{"formula": "Al2NiRu", "sg": "P4/mmm, No. 123", "xc": "MACE-MPA-0 (machine-learned potential)", "remark": "without LO-TO splitting", "top optical phonon [cm⁻¹]": 375}
{"formula": "Zn2CdMgO4", "sg": "P3m1, No. 156", "case": "P3m1-ordered, unlike-pair fraction 30%", "xc": "SevenNet-0 (machine-learned potential)", "bulk modulus [GPa]": 114}
{"formula": "GaBC", "sg": "P-6m2", "xc": "DFT (LDA)", "remark": "doubtful: it relaxed to a cell whose proportions differ from the given one's by over 8%", "density of states within about 0.2 eV of the Fermi level [states/eV per atom]": 0.215, "mean Fermi velocity [10⁵ m/s]": 9.123}
{"formula": "Al2Ga3AsSb4", "sg": "Imm2, No. 44", "case": "+6.75% shear deformation between [100] and [001]", "xc": "PBE0", "remark": "doubtful: the step to a band edge, which was taken from another method's bands, may not hold here", "calculated band gap [eV]": 1.23}
{"formula": "Pt3FeB4", "sg": "Cm, No. 8", "xc": "PW91", "net moment [μB per atom]": 0.04}
{"formula": "Cd3MgO4", "sg": "P3m1, No. 156", "xc": "MACE-MPA-0 (machine-learned potential)", "bulk modulus [GPa]": 91}
{"formula": "TiVO4", "sg": "P-421m", "xc": "DFT (LDA)", "density of states within about 0.4 eV of the Fermi level [states/eV per atom]": 0.432, "spin polarisation near the Fermi level [%]": 63.94, "largest spin moment on one atom [μB]": 0.772}
{"formula": "Fe3Ni3Se8", "sg": "C2/m", "case": "-4.5% biaxial strain in the (001) plane, other dimensions held", "xc": "DFT (LDA)", "remark": "doubtful", "energy relative to the unstrained cell [meV/atom]": 61.34}